DFT results

Within PET-OMat-S (machine-learned potential), PbSnSSe [P2/m] is found to have a formation energy of -0.48 eV per atom.

AlIn3La3Mg2Y3 [Imm2] was studied in DFT (PBEsol), where its formation energy equals -0.40 eV per atom.

Within revTPSS, AsGa3S2 [Immm] (remark: doubtful: it includes the strain energy of another functional's geometry) is found to have a formation energy of -0.34 eV per atom.

AgCdGaHgTe4 [I-4] was studied in r2SCAN meta-GGA, where its formation energy equals -0.36 eV per atom.

Within DFT (PBEsol), Ca3SnPb2Te6 [C2/m] is found to have a formation energy of -1.00 eV per atom.

Within r2SCAN meta-GGA, ordered ZnS0.5Se0.5 [Pmc21] is found to have a formation energy of -0.91 eV per atom.

La2PtAl [Amm2] was studied in AM05 (remark: doubtful: it includes the strain energy of another functional's geometry), where its formation energy equals -0.67 eV per atom.

Within r2SCAN meta-GGA, CuRhTi [I4mm] is found to have a formation energy of -0.52 eV per atom.